DFT results

* the reaction AlH3(N(CH3)3)* → AlH2(N(CH3)3)* + H* on Al-terminated Ni2Al3(10-11): rev-vdW-DF2 aluminum-hydrogen distance in the activated complex (bond being broken) 2.98 Å, imaginary frequency of the transition state (magnitude, rigid slab) 392 cm-1, net Bader charge of the adsorbate at the transition state -1.29 e, E_ZPE(TS) − E_ZPE(IS) -0.10 eV